First-principles data

Within r2SCAN+rVV10 with HSE06 band edges, cubic BaNbO3(100) on an orthorhombic PbZrO3(001) substrate (remark: this method failed a lab check: a barrier's change between two metals on one substrate) is found to have a Schottky barrier to the conduction band of 0.02 eV and a Schottky barrier to the valence band of 3.51 eV.

Ir2Si on CdSe(0001) was studied in r2SCAN with HSE06 band edges (remark: this method failed its lab check), where its Schottky barrier to the conduction band equals 0.50 eV and its Schottky barrier to the valence band equals 0.91 eV.

Within r2SCAN+rVV10 with HSE06 band edges, Nb(110) in contact with Si2N2O(010) is found to have a Schottky barrier to the conduction band of 3.60 eV.

Within r2SCAN+rVV10 with HSE06 band edges, rhombohedral LaCuO3(01-12) on a monoclinic InGa3N4(010) [wurtzite (11-20)] substrate (remark: this method failed a lab check: a barrier's change between two metals on one substrate) is found to have a Schottky barrier to the conduction band of 1.63 eV and a Schottky barrier to the valence band of 0.56 eV.

Within r2SCAN+rVV10 with HSE06 band edges, Bi(0001) in contact with tetragonal zirconia-structured HfO2(101) is found to have a Schottky barrier to the conduction band of 2.34 eV.

Within r2SCAN with HSE06 band edges, BaSi on Si(100), with interfacial P (remark: this method failed its lab check) is found to have a Schottky barrier to the conduction band of 0.30 eV and a Schottky barrier to the valence band of 0.82 eV.

hcp Os(0001) on a trigonal HfS2(0001) substrate was studied in r2SCAN+rVV10 with HSE06 band edges (remark: this method failed a lab check: a barrier's change between two metals on one substrate), where its Schottky barrier to the conduction band equals 0.26 eV and its Schottky barrier to the valence band equals 1.58 eV.

Within r2SCAN+rVV10 with HSE06 band edges, tetragonal MoSi2(001) on a hexagonal AlN(10-10) substrate (remark: this method failed a lab check: a barrier's change between two metals on one substrate) is found to have a Schottky barrier to the conduction band of 2.34 eV and a Schottky barrier to the valence band of 3.30 eV.

R-3m Bi(01-12) on Cmc21 Ag2GeS3(110) was studied in r2SCAN+rVV10 with HSE06 band edges (remark: this method failed a lab check: a barrier's change between two metals on one substrate), where its Schottky barrier to the conduction band equals 0.61 eV and its Schottky barrier to the valence band equals 1.01 eV.

the a-BO0.91N0.39/Si insulator-semiconductor interface was studied in r2SCAN with hybrid band edges (remark: a learned potential made the glass; this method failed its lab check), where its electron barrier height equals 3.81 eV and its hole barrier height equals 3.181 eV.

tetragonal Sr2Nb5O9(001) on a rhombohedral LiCoO2(10-14) substrate was studied in r2SCAN+rVV10 with HSE06 band edges (remark: this method failed a lab check: a barrier's change between two metals on one substrate), where its Schottky barrier to the conduction band equals 1.09 eV and its Schottky barrier to the valence band equals 3.16 eV.

Within r2SCAN+rVV10 with HSE06 band edges, hexagonal Tc(10-11) on a zircon-type HfSiO4(110) substrate (remark: this method failed a lab check: a barrier's change between two metals on one substrate) is found to have a Schottky barrier to the conduction band of 2.47 eV and a Schottky barrier to the valence band of 4.82 eV.